First-principles data

crystal; symmetry; functional; result
Sc₂RhPt₉; P4/mmm; r2SCAN; "abs(m_spin) on Rh (SOC) 0.87 Bohr magnetons; total m_s (with SOC) 1.98 μB per formula unit"
diaboleite (Pb₂Cu(OH)₄Cl₂); -; r2SCAN+U+rVV10; abs(m_spin) on Cu (SOC) 0.72 Bohr magnetons
TiCo₄Sn; F4̄3m; r2SCAN; "abs(m_spin) on Ti (SOC) 0.74 Bohr magnetons; abs(m_spin) on Co (SOC) 1.81 Bohr magnetons; total m_s (with SOC) 6.03 μB per formula unit"
Tl₅US₅; C2/m; r2SCAN+rVV10; abs(m_spin) on U (SOC) 1.11 Bohr magnetons
Cr2TaSe6; C2/m; r2SCAN+rVV10; "abs(m_spin) on Cr (SOC) 2.76 Bohr magnetons; total m_s (with SOC) 5.39 μB per formula unit"
Rb2LiPuF6; Fm-3m; r2SCAN; "abs(m_spin) on Pu (SOC) 4.19 Bohr magnetons; total m_s (with SOC) 4.85 μB per formula unit"
Li₂SrOsCl₈; P1̄; r2SCAN+rVV10; abs(m_spin) on Os (SOC) 1.05 Bohr magnetons
Na₂PuZr₂Te₆; C2/m; r2SCAN+rVV10; "abs(m_spin) on Pu (SOC) 4.86 Bohr magnetons; abs(m_spin) on Zr (SOC) 0.25 Bohr magnetons"
Rb4BiNp3Te8; R-3m; r2SCAN+rVV10; "abs(m_spin) on Np (SOC) 3.71 Bohr magnetons; total m_s (with SOC) 3.88 μB per formula unit"
Tl₃PdF₆; I4/m; r2SCAN; abs(m_spin) on Pd (SOC) 0.58 Bohr magnetons
Rb₂Pt₂RhS₄; Fmmm; r2SCAN+rVV10; abs(m_spin) on Rh (SOC) 0.55 Bohr magnetons
PuCBr; C2/m; r2SCAN+rVV10; abs(m_spin) on Pu (SOC) 3.99 Bohr magnetons
Pu₂HCl₃; C2/m; r2SCAN+U; abs(m_spin) on Pu (SOC) 4.66 Bohr magnetons
PuRhH₄; Cmcm; r2SCAN; "abs(m_spin) on Pu (SOC) 4.34 Bohr magnetons; total m_s (with SOC) 5.32 μB per formula unit"
SrAcCu2F8; I-4; r2SCAN; "abs(m_spin) on Cu (SOC) 0.43 Bohr magnetons; total m_s (with SOC) 0.99 μB per formula unit"
Ba₂CeWO₆; P1̄; r2SCAN+U; "abs(m_spin) on Ce (SOC) 0.92 Bohr magnetons; abs(m_spin) on W (SOC) 0.41 Bohr magnetons"